Calculated properties

Task: estimate the r2SCAN with the RPA's correction result for a neutral V$_\text{N}$ center in Y$_3$ZrN$_4$ (space group Cmmm).
Answer: energy of a vacancy of N with the RPA's correction 4.07 eV

Q: What does r2SCAN with the RPA's correction give for a neutral V$_\text{N}$ center in Mg$_2$NbN$_3$ (space group C2/c)?
A: The energy of a vacancy of N with the RPA's correction is 3.39 eV.

Q: What does r2SCAN with the RPA's correction give for a neutral V$_\text{N}$ center in Ti$_3$CuN (space group Cmcm)?
A: The energy of a vacancy of N with the RPA's correction is 4.40 eV.

Q: What does r2SCAN with the RPA's correction give for a neutral V$_\text{N}$ center in AlTiN$_2$ (space group P4/mmm)?
A: The energy of a vacancy of N with the RPA's correction is 3.01 eV.

Task: estimate the r2SCAN with the RPA's correction result for a neutral N vacancy in AlTi3N4 (space group Pm-3m).
Answer: energy of a vacancy of N with the RPA's correction 2.50 eV

Task: estimate the r2SCAN with the RPA's correction result for a neutral V$_\text{N}$ center in Zr$_2$N (space group P4$_2$/mnm).
Answer: energy of a vacancy of N with the RPA's correction 4.07 eV

Task: estimate the r2SCAN with the RPA's correction result for a neutral V$_\text{N}$ center in TaMoN (space group P4/nmm).
Answer: energy of a vacancy of N with the RPA's correction 3.20 eV